Computed values

[DFT-r2SCAN] Co1 La2 Si1 in No. 11: states at the Fermi level = 0.81 per eV per atom
[DFT-r2SCAN] Co3 Ga1 Nd3 in No. 63: states at the Fermi level = 0.69 per eV per atom
[r²SCAN+rVV10] Au1 Ba2 Bi2 Pd1 in No. 187: states at the Fermi level = 0.25 per eV per atom
[r²SCAN+rVV10] Y5NiBi2 in Pnma: states at the Fermi level = 0.57 per eV per atom
[DFT-r2SCAN] Ta3 W1 in No. 123: states at the Fermi level = 0.99 per eV per atom
[DFT-r2SCAN] Ba8PdPtAg2 in P2/m: states at the Fermi level = 0.62 per eV per atom
[r²SCAN+rVV10] Au3 La1 Te3 in No. 148: states at the Fermi level = 0.023 per eV per atom
[r²SCAN+rVV10] Cr1 Rh1 Se4 in No. 12: states at the Fermi level = 0.58 per eV per atom
[DFT-r2SCAN] Sc6IrAg5 in Cmmm: states at the Fermi level = 0.68 per eV per atom
[DFT-r2SCAN] Ag2 Au1 Ba3 in No. 65: states at the Fermi level = 0.92 per eV per atom
[DFT-r2SCAN] Al1 Ru2 W1 in No. 123: states at the Fermi level = 0.52 per eV per atom
[r²SCAN+U] La2 Ni1 O6 Rh1 in No. 12: states at the Fermi level = 0.078 per eV per atom
[DFT-r2SCAN] Ag2 Al3 Y3 in No. 63: states at the Fermi level = 0.57 per eV per atom
[DFT-r2SCAN] Ag1 La1 Zr2 in No. 99: states at the Fermi level = 0.83 per eV per atom
[DFT-r2SCAN] Rh1 Sc3 Zn8 in No. 160: states at the Fermi level = 0.41 per eV per atom
[DFT-r2SCAN] MgRh6B5 in C2/m: states at the Fermi level = 0.22 per eV per atom